{"formula": "monoclinic hafnia", "sg": "P21/c, no. 14", "case": "N_O–Cu_i complex, -1 charge state, spin-1/2, at the O site with 4 Hf neighbors at an average distance of 2.20 Å, near-C1 symmetry", "xc": "PBEsol on HSE06 geometries", "remark": "this charge is never the stable one", "total copper spin population [electrons]": 0.25, "total hafnium spin population [electrons]": 0.38, "total nitrogen spin population [electrons]": 0.01, "total oxygen spin population [electrons]": 0.36}